Computed values

Crystal; System; Theory; Remark; d_min(Ru-Al) [angstrom]; d_min(Ru-Cu) [angstrom]; net atomic charge of the Ru solute from Bader analysis [e]; GB expansion along the plane normal, referenced to the clean GB [angstrom]
Ru substituting for Al at the (101)[010] symmetric tilt grain boundary in θ-CuAl2; 1.08 solute atoms per nm²; DFT (r2SCAN); a lower structure of the clean boundary exists; 2.41; 2.57; -2.85; 0.06